Calculated properties

Q: What does DFT-HSE06 give for a Ga(Al) center in Al3NO3 glass (site-to-site average) (remark: this method failed its lab check in oxides; a learned potential made the glass)?
A: The effective correlation energy U_eff at q = -1 is -1.69 eV.

Task: estimate the a learned potential result for amorphous Si57Al38Ti5 oxide.
Answer: ρ 2.414 g/cm^3, number density 70.904 atoms/nm³ and cation coordination number (average) 4.123